Task: estimate the GGA-PBEsol result for trigonal Ta2V3CN4 [No. 156] (on the lattice of Ta2Nb3CN4).
Answer: electronic density of states near the Fermi level (within about 0.2 eV) 0.439 states/eV per atom

Q: What does GGA-PBE give for monoclinic TiTaAg2 [No. 10]?
A: The electronic density of states near the Fermi level (within about 0.2 eV) is 0.839 states/eV per atom and the mean Fermi speed is 3.828 10⁵ m/s.

Task: estimate the r²SCAN result for rhombohedral CrNbN2 [No. 166] (at 5 GPa) (remark: doubtful: it relaxed to a cell whose proportions differ from the given one's by over 8%).
Answer: electronic density of states near the Fermi level (within about 0.2 eV) 0.491 states/eV per atom, mean Fermi speed 4.321 10⁵ m/s, spin polarisation near the Fermi level 36.88 % and maximum spin magnetic moment on a single atom 2.688 μB

Task: estimate the GGA-PBE result for monoclinic PdPtCo2O4 [No. 10] (+2.25% biaxial strain in the (010) plane).
Answer: electronic density of states near the Fermi level (within about 0.2 eV) 0.240 states/eV per atom, energy relative to the unstrained structure 14.58 meV/atom and avg. in-plane stress (+ = tension) 9.726 GPa

Q: What does r²SCAN give for orthorhombic Zr3MoN4 [No. 65] (-0.75% uniaxial strain along [010])?
A: The electronic density of states near the Fermi level (within about 0.2 eV) is 0.287 states/eV per atom.

Q: What does GFN1-xTB (tight binding) give for trigonal NbMoS3Se [No. 156]?
A: The electronic density of states near the Fermi level (within about 0.2 eV) is 0.753 states/eV per atom, the elastic stiffness c11 is 117.8 GPa, the elastic stiffness c12 is 38.94 GPa, the elastic stiffness c13 is 12.32 GPa, the elastic stiffness c33 is 100.4 GPa and the elastic stiffness c44 is -2.47 GPa.

Task: estimate the DFT-LDA result for hexagonal Ru3Co [No. 187] (+2% biaxial strain in the (0001) plane, other dimensions held).
Answer: electronic density of states near the Fermi level (within about 0.2 eV) 1.295 states/eV per atom and mean Fermi speed 3.423 10⁵ m/s

Q: What does WC give for D022 vanadium trialuminide (+2.4% biaxial strain in the (001) plane)?
A: The electronic density of states near the Fermi level (within about 0.2 eV) is 0.264 states/eV per atom and the mean Fermi speed is 1.903 10⁵ m/s.

Q: What does LDA (VWN) give for tetragonal MnFe [No. 123] (on the lattice of MnGa)?
A: The electronic density of states near the Fermi level (within about 0.2 eV) is 2.300 states/eV per atom, the mean Fermi speed is 2.057 10⁵ m/s, the spin polarisation near the Fermi level is 7.74 % and the maximum spin magnetic moment on a single atom is 2.098 μB.

Task: estimate the r²SCAN result for Nb3Sn [Pm-3m] (at 1.5 GPa).
Answer: electronic density of states near the Fermi level (within about 0.2 eV) 0.940 states/eV per atom and mean Fermi speed 3.075 10⁵ m/s

Task: estimate the GGA-PBE result for zinc-blende iron mononitride [No. 216] (+1.6% uniaxial strain along [110], other dimensions held).
Answer: electronic density of states near the Fermi level (within about 0.2 eV) 0.665 states/eV per atom, mean Fermi speed 3.600 10⁵ m/s, energy relative to the unstrained structure 2.741 meV/atom and σ (uniaxial, tension positive) 6.239 GPa

Task: estimate the GGA-PBE result for orthorhombic ordered W0.6Mo0.4 [No. 69] (-2% biaxial strain in the (001) plane).
Answer: electronic density of states near the Fermi level (within about 0.2 eV) 0.511 states/eV per atom, energy relative to the unstrained structure 21.69 meV/atom and avg. in-plane stress (+ = tension) -11.22 GPa

Q: What does r²SCAN give for cubic PdNiSi [No. 216]?
A: The electronic density of states near the Fermi level (within about 0.2 eV) is 0.547 states/eV per atom and the mean Fermi speed is 7.370 10⁵ m/s.

Task: estimate the DFT-LDA result for RuMnAl2 [P4/mmm].
Answer: electronic density of states near the Fermi level (within about 0.2 eV) 0.644 states/eV per atom, mean Fermi speed 3.660 10⁵ m/s, spin polarisation near the Fermi level -49.85 % and maximum spin magnetic moment on a single atom 2.147 μB

Task: estimate the TPSS result for PbGe [I-4m2].
Answer: electronic density of states near the Fermi level (within about 0.2 eV) 0.542 states/eV per atom and mean Fermi speed 11.40 10⁵ m/s

Task: estimate the DFT-LDA result for AlB2-type zirconium diboride.
Answer: electronic density of states near the Fermi level (within about 0.2 eV) 0.105 states/eV per atom